* Ca8PdAg2 [Cm]: DFT-r2SCAN Pd 4d PDOS per atom integrated over occupied states 9.7, centre of gravity of the occupied Pd 4d states with respect to the Fermi energy -3.06 eV, Ag 4d PDOS per atom integrated over occupied states 9.9, centre of gravity of the occupied Ag 4d states with respect to the Fermi energy -5.09 eV
* IrRhV [Cmcm, no. 63]: DFT-r2SCAN V 3d PDOS per atom integrated over occupied states 3.8, centre of gravity of the occupied V 3d states with respect to the Fermi energy -2.29 eV, Rh 4d PDOS per atom integrated over occupied states 8.2, centre of gravity of the occupied Rh 4d states with respect to the Fermi energy -3.23 eV, Ir 5d PDOS per atom integrated over occupied states 7.9, centre of gravity of the occupied Ir 5d states with respect to the Fermi energy -3.57 eV
* Al2Cu2PdIrZr2 [P-4m2, no. 115]: DFT-r2SCAN Cu 3d PDOS per atom integrated over occupied states 9.7, centre of gravity of the occupied Cu 3d states with respect to the Fermi energy -3.32 eV, Al 3p PDOS per atom integrated over occupied states 2.5, centre of gravity of the occupied Al 3p states with respect to the Fermi energy -3.24 eV
* AgMnIO6 [P312]: DFT-r2SCAN Ag 4d PDOS per atom integrated over occupied states 9.8, band center ε_4d − E_VBM of occupied Ag states -1.32 eV, Mn 3d PDOS per atom integrated over occupied states 4.8, band center ε_3d − E_VBM of occupied Mn states -4.08 eV, I 5p PDOS per atom integrated over occupied states 1.5, band center ε_5p − E_VBM of occupied I states -7.68 eV
* Ga2In2Zn [P4/mbm, no. 127]: DFT-r2SCAN Zn 3d PDOS per atom integrated over occupied states 9.9, centre of gravity of the occupied Zn 3d states with respect to the Fermi energy -7.67 eV, In 5s PDOS per atom integrated over occupied states 1.3, centre of gravity of the occupied In 5s states with respect to the Fermi energy -4.37 eV, In 5p PDOS per atom integrated over occupied states 1.7, centre of gravity of the occupied In 5p states with respect to the Fermi energy -3.91 eV
* In2RuCe [Cmcm, no. 63]: DFT-r2SCAN Ce 5d PDOS per atom integrated over occupied states 2.4, centre of gravity of the occupied Ce 5d states with respect to the Fermi energy -3.05 eV, Ce 4f PDOS per atom integrated over occupied states 1.2, centre of gravity of the occupied Ce 4f states with respect to the Fermi energy -1.65 eV, Ru 4d PDOS per atom integrated over occupied states 7.3, centre of gravity of the occupied Ru 4d states with respect to the Fermi energy -2.77 eV
* NbRu2Si [P4/mmm, no. 123]: DFT-r2SCAN Ru 4d PDOS per atom integrated over occupied states 7.4, centre of gravity of the occupied Ru 4d states with respect to the Fermi energy -3.04 eV, Nb 4d PDOS per atom integrated over occupied states 4.0, centre of gravity of the occupied Nb 4d states with respect to the Fermi energy -2.74 eV, Si 3p PDOS per atom integrated over occupied states 2.6, centre of gravity of the occupied Si 3p states with respect to the Fermi energy -4.94 eV
* Cr2Na2AsSe6 [C2/m, no. 12]: DFT-r2SCAN Cr 3d PDOS per atom integrated over occupied states 4.7, band center ε_3d − E_VBM of occupied Cr states -2.08 eV, As 4s PDOS per atom integrated over occupied states 1.8, band center ε_4s − E_VBM of occupied As states -10.66 eV, As 4p PDOS per atom integrated over occupied states 2.7, Se 4p PDOS per atom integrated over occupied states 4.6
* C5H9LiO2 [P21/c, no. 14]: r2SCAN+rVV10 H 1s PDOS per atom integrated over occupied states 0.7, band center ε_1s − E_VBM of occupied H states -3.90 eV, C 2p PDOS per atom integrated over occupied states 2.9, band center ε_2p − E_VBM of occupied C states -3.73 eV, O 2p PDOS per atom integrated over occupied states 4.8, band center ε_2p − E_VBM of occupied O states -2.45 eV
* K4ICl3 [Cmmm]: r2SCAN+rVV10 K 3p PDOS per atom integrated over occupied states 6.0, band center ε_3p − E_VBM of occupied K states -12.01 eV, I 5p PDOS per atom integrated over occupied states 5.7, band center ε_5p − E_VBM of occupied I states -0.55 eV, Cl 3p PDOS per atom integrated over occupied states 5.8, band center ε_3p − E_VBM of occupied Cl states -1.46 eV
* Nb2Ni2In [P42/mnm]: DFT-r2SCAN In 5p PDOS per atom integrated over occupied states 2.4, centre of gravity of the occupied In 5p states with respect to the Fermi energy -3.40 eV
* SrCuSbOSe2 [P21/m]: DFT-r2SCAN Cu 3d PDOS per atom integrated over occupied states 9.8, band center ε_3d − E_VBM of occupied Cu states -1.73 eV, Sb 5s PDOS per atom integrated over occupied states 1.7, band center ε_5s − E_VBM of occupied Sb states -8.15 eV, Sb 5p PDOS per atom integrated over occupied states 1.9, band center ε_5p − E_VBM of occupied Sb states -4.23 eV
* MgBaB12 [Fm-3m, no. 225]: DFT-r2SCAN Ba 5p PDOS per atom integrated over occupied states 5.9, band center ε_5p − E_VBM of occupied Ba states -12.28 eV, B 2p PDOS per atom integrated over occupied states 2.6, band center ε_2p − E_VBM of occupied B states -4.41 eV
* Zn3CuCa2Ge4 [P-4m2, no. 115]: DFT-r2SCAN Cu 3d PDOS per atom integrated over occupied states 9.8, centre of gravity of the occupied Cu 3d states with respect to the Fermi energy -3.09 eV, Zn 3d PDOS per atom integrated over occupied states 9.9, centre of gravity of the occupied Zn 3d states with respect to the Fermi energy -7.80 eV, Ge 4s PDOS per atom integrated over occupied states 1.7, centre of gravity of the occupied Ge 4s states with respect to the Fermi energy -8.60 eV
* GdCsS4 [P4/nbm, no. 125]: r2SCAN+rVV10 Cs 5p PDOS per atom integrated over occupied states 6.0, band center ε_5p − E_VBM of occupied Cs states -8.89 eV, Gd 5d PDOS per atom integrated over occupied states 1.9, Gd 4f PDOS per atom integrated over occupied states 7.1, band center ε_4f − E_VBM of occupied Gd states -4.92 eV, S 3p PDOS per atom integrated over occupied states 4.5
* PdCu2Ge [Fmmm, no. 69]: DFT-r2SCAN Ge 4p PDOS per atom integrated over occupied states 3.1, centre of gravity of the occupied Ge 4p states with respect to the Fermi energy -4.39 eV
* GaTl2LiF6 [Fm-3m, no. 225]: DFT-r2SCAN Ga 4p PDOS per atom integrated over occupied states 0.6, band center ε_4p − E_VBM of occupied Ga states -4.73 eV, F 2p PDOS per atom integrated over occupied states 5.6, band center ε_2p − E_VBM of occupied F states -3.18 eV
* Pd7Cu4Zn [P-3m1]: DFT-r2SCAN Pd 4d PDOS per atom integrated over occupied states 9.5, centre of gravity of the occupied Pd 4d states with respect to the Fermi energy -2.52 eV, Cu 3d PDOS per atom integrated over occupied states 9.8, centre of gravity of the occupied Cu 3d states with respect to the Fermi energy -2.11 eV, Zn 3d PDOS per atom integrated over occupied states 10, centre of gravity of the occupied Zn 3d states with respect to the Fermi energy -7.04 eV
* Ni6Y12P [Im-3, no. 204]: DFT-r2SCAN Y 4d PDOS per atom integrated over occupied states 2.1, centre of gravity of the occupied Y 4d states with respect to the Fermi energy -1.61 eV, Ni 3d PDOS per atom integrated over occupied states 8.9, centre of gravity of the occupied Ni 3d states with respect to the Fermi energy -2.03 eV, P 3p PDOS per atom integrated over occupied states 4.1, centre of gravity of the occupied P 3p states with respect to the Fermi energy -2.99 eV
* C8H12N2O3 [P21, no. 4]: r2SCAN+rVV10 N 2p PDOS per atom integrated over occupied states 3.6, band center ε_2p − E_VBM of occupied N states -5.09 eV
* ZnCrP2O7 [P-1]: r2SCAN+U O 2p PDOS per atom integrated over occupied states 4.9, band center ε_2p − E_VBM of occupied O states -5.26 eV
* Cl [Cmce, no. 64]: r2SCAN+rVV10 Cl 3p PDOS per atom integrated over occupied states 4.9, band center ε_3p − E_VBM of occupied Cl states -2.50 eV
* LaEuRu4Si4 [P4/mmm]: DFT-r2SCAN La 5d PDOS per atom integrated over occupied states 2.1, centre of gravity of the occupied La 5d states with respect to the Fermi energy -2.84 eV, La 4f PDOS per atom integrated over occupied states 0.2, centre of gravity of the occupied La 4f states with respect to the Fermi energy -2.00 eV, Eu 5d PDOS per atom integrated over occupied states 1.7, centre of gravity of the occupied Eu 5d states with respect to the Fermi energy -3.31 eV
* PbZn5Ce2 [Cmcm, no. 63]: DFT-r2SCAN Ce 5d PDOS per atom integrated over occupied states 2.7, centre of gravity of the occupied Ce 5d states with respect to the Fermi energy -2.05 eV, Ce 4f PDOS per atom integrated over occupied states 1.2, centre of gravity of the occupied Ce 4f states with respect to the Fermi energy -0.34 eV, Zn 3d PDOS per atom integrated over occupied states 10, centre of gravity of the occupied Zn 3d states with respect to the Fermi energy -7.36 eV
* SnGa2AgBa [Imm2, no. 44]: DFT-r2SCAN Ba 5p PDOS per atom integrated over occupied states 6.0, centre of gravity of the occupied Ba 5p states with respect to the Fermi energy -13.65 eV, Ag 4d PDOS per atom integrated over occupied states 9.8, centre of gravity of the occupied Ag 4d states with respect to the Fermi energy -5.16 eV, Ga 4s PDOS per atom integrated over occupied states 1.4, centre of gravity of the occupied Ga 4s states with respect to the Fermi energy -5.76 eV
* SnIn2Ag8 [C2/m, no. 12]: DFT-r2SCAN Ag 4d PDOS per atom integrated over occupied states 9.8, centre of gravity of the occupied Ag 4d states with respect to the Fermi energy -5.15 eV, In 5s PDOS per atom integrated over occupied states 1.3, centre of gravity of the occupied In 5s states with respect to the Fermi energy -5.95 eV, In 5p PDOS per atom integrated over occupied states 2.5, centre of gravity of the occupied In 5p states with respect to the Fermi energy -3.45 eV
* Co2Y2Si [C2/c, no. 15]: DFT-r2SCAN Y 4d PDOS per atom integrated over occupied states 2.2, centre of gravity of the occupied Y 4d states with respect to the Fermi energy -2.23 eV, Co 3d PDOS per atom integrated over occupied states 7.9, centre of gravity of the occupied Co 3d states with respect to the Fermi energy -1.83 eV, Si 3p PDOS per atom integrated over occupied states 3.1, centre of gravity of the occupied Si 3p states with respect to the Fermi energy -3.13 eV
* WCa2O5 [P21/c, no. 14]: DFT-r2SCAN W 5d PDOS per atom integrated over occupied states 3.1, band center ε_5d − E_VBM of occupied W states -4.11 eV, O 2p PDOS per atom integrated over occupied states 5.1, band center ε_2p − E_VBM of occupied O states -2.06 eV
* ZnAuMg2 [Fm-3m, no. 225]: DFT-r2SCAN Au 5d PDOS per atom integrated over occupied states 9.8, centre of gravity of the occupied Au 5d states with respect to the Fermi energy -5.25 eV, Zn 3d PDOS per atom integrated over occupied states 10, centre of gravity of the occupied Zn 3d states with respect to the Fermi energy -7.84 eV
* Rh3BSb [P-1, no. 2]: DFT-r2SCAN Sb 5p PDOS per atom integrated over occupied states 3.1, centre of gravity of the occupied Sb 5p states with respect to the Fermi energy -4.66 eV
* AlNi2Ca [P63/mmc, no. 194]: DFT-r2SCAN Ni 3d PDOS per atom integrated over occupied states 9.0, centre of gravity of the occupied Ni 3d states with respect to the Fermi energy -1.76 eV, Al 3p PDOS per atom integrated over occupied states 2.7, centre of gravity of the occupied Al 3p states with respect to the Fermi energy -2.80 eV
* Sr2CaZn3Sn4 [P-4m2]: DFT-r2SCAN Zn 3d PDOS per atom integrated over occupied states 10, centre of gravity of the occupied Zn 3d states with respect to the Fermi energy -7.69 eV, Sn 5s PDOS per atom integrated over occupied states 1.7, centre of gravity of the occupied Sn 5s states with respect to the Fermi energy -7.28 eV, Sn 5p PDOS per atom integrated over occupied states 3.8, centre of gravity of the occupied Sn 5p states with respect to the Fermi energy -2.29 eV